- ZrIr6Si4 in P-6m2: DFT-r2SCAN nearest-neighbour Ir–Si distance 2.35 Å, nearest-neighbour Zr–Ir distance 3.01 Å
- monoclinic Pd3NiTi2ZrAs4 in Pm: DFT-r2SCAN nearest-neighbour Ni–As distance 2.32 Å, nearest-neighbour Pd–As distance 2.41 Å, nearest-neighbour Ti–As distance 2.53 Å, nearest-neighbour Zr–As distance 2.74 Å
- Cu3NiBr8 in C2/m: r2SCAN+U+rVV10 nearest-neighbour Cu–Br distance 2.42 Å, nearest-neighbour Ni–Br distance 2.49 Å
- monoclinic Zn2Au4Sc3 in C2/m: DFT-r2SCAN nearest-neighbour Au–Zn distance 2.62 Å, nearest-neighbour Sc–Au distance 2.81 Å
- orthorhombic InSr2 in Cmcm: DFT-r2SCAN nearest-neighbour Sr–In distance 3.41 Å
- monoclinic PbCs2TeSe in P2_1/m: r2SCAN+rVV10 nearest-neighbour Pb–Se distance 2.67 Å, nearest-neighbour Pb–Te distance 3.12 Å, nearest-neighbour Cs–Se distance 3.50 Å
- trigonal ZnRhNi in P-3m1: DFT-r2SCAN nearest-neighbour Rh–Zn distance 2.51 Å, shortest Ni–Ni distance 2.53 Å, nearest-neighbour Ni–Zn distance 2.53 Å
- orthorhombic K4O5N2 in Ccce: DFT-r2SCAN nearest-neighbour N–O distance 1.26 Å, nearest-neighbour K–O distance 2.56 Å